r2SCAN+rVV10 run on Sn(NMe2)4 adsorbed on Mo(110), with half a layer of O in threefold hollows (2×1), coverage 0.89 per nm², intact finished: shortest adsorbate–surface N–Mo distance = 2.30 Å, shortest adsorbate–surface Sn–O distance = 2.25 Å, largest-magnitude change in Sn-N bond length on adsorption (signed) = 0.236 Å, largest-magnitude change in C-N bond length on adsorption (signed) = 0.032 Å, largest-magnitude change in C-H bond length on adsorption (signed) = -0.012 Å